compound & symmetry & functional & remark & ΔH_mix relative to BaSnO3 (Pm-3m) and BaNbO3 (Pm-3m) [meV per atom] \\
\hline
Ba3NbSn2O9 & P-3m1 & WC & doubtful: it includes the strain energy of another functional's geometry & 8.764 \\